Computed values

Crystal  System  Theory  Remark  Infrared intensity (per cell, field normal to the surface) [km/mol]
α-cristobalite SiO2(101) with 4.9 Si-CH3 per nm²  band of the umbrella of CH3 bonded to Si (8 modes per cell), 1.6 nm² surface cell  rev-vdW-DF2  not checked against measurements  140
amorphous InGaZnO4 with 6.9 OH per nm²  band of the O-H stretch of hydrogen-bonded OH bonded to Ga and In (one mode per cell) at the reacting site after the step O-GaMe2* + H2O → O-GaMe(OH)* + CH4 (earlier: GaMe3 binds at O-H and loses Me as CH4), 1.2 nm² cell  r2SCAN+rVV10  not checked against measurements; one small patch, and a learned potential made the glass; the product may have lower forms  5.3